First-principles data

HSE12s predicts that Hf4Nb4InSn intermetallic (Cmmm) has an average DOS within approximately ±0.2 eV of the Fermi level of 0.691 states/eV per atom.
PBEsol gives Ir2RhCu (I-4m2) (on the lattice of Ir2RhPt) an average DOS within approximately ±0.2 eV of the Fermi level of 1.101 states/eV per atom, a ⟨vF⟩ of 3.454 10⁵ m/s, a free-carrier plasma energy averaged over all directions of 5.628 eV, an unscreened plasma energy in the basal plane of 6.432 eV, an ωp ∥ c of 3.502 eV and a product of resistivity and electron mean free path, averaged over directions of 6.755 10⁻¹⁶ Ω m².
r2SCAN predicts that TaRe intermetallic (Pm-3m) (in the TaMn lattice) has an average DOS within approximately ±0.2 eV of the Fermi level of 0.198 states/eV per atom and a ⟨vF⟩ of 10.13 10⁵ m/s.
PBEsol predicts that VNi intermetallic (P21/m) (+0.8% uniaxial strain parallel to [010]) has an average DOS within approximately ±0.2 eV of the Fermi level of 1.225 states/eV per atom, a ⟨vF⟩ of 2.488 10⁵ m/s, a strain-induced change in total energy of 0.764 meV atom⁻¹ and a uniaxial stress (tension positive) of 2.516 GPa.
LDA (VWN) gives Ir5Cu intermetallic (P4/mmm) an average DOS within approximately ±0.2 eV of the Fermi level of 0.944 states/eV per atom.
PBEsol predicts that HgRhNiIn (F-43m) has an average DOS within approximately ±0.2 eV of the Fermi level of 0.627 states/eV per atom, a ⟨vF⟩ of 4.581 10⁵ m/s, an elastic modulus C11 of 148.3 GPa, an elastic modulus C12 of 165.9 GPa and an elastic modulus C44 of 73.64 GPa.
r2SCAN+rVV10 predicts that Mn2Nb5 intermetallic (R-3m) has an average DOS within approximately ±0.2 eV of the Fermi level of 0.754 states/eV per atom.
optB88-vdW predicts that TaW2S2Se4 (P3m1) has an average DOS within approximately ±0.2 eV of the Fermi level of 0.477 states/eV per atom.